Calculated properties

Compound	Case	Method	Remark	Energy relative to the polar orthorhombic Pca2_1 phase [meV per formula unit]
antipolar orthorhombic Pbca Hf$_{0.5}$Zr$_{0.5}$O$_{2}$ with cation fractions of 3.12% strontium and 3.12% tungsten	zero pressure, one Hf$_{15}$Zr$_{15}$SrWO$_{64}$ SQS	DFT-PBEsol	not checked against measurements	-15.2